Calculated properties

formula	symmetry	case	theory	computed smallest direct gap [eV]
tetragonal In3Ga2Al2P7	I-4m2, tetragonal	-	r²SCAN	1.688
delafossite AgAlO2	R-3m, rhombohedral	1.5 GPa	HSE12	4.571